Task: estimate the PBE+D3(BJ) result for WMoS4 (Cm).
Answer: avg. interlayer spacing 6.008 angstrom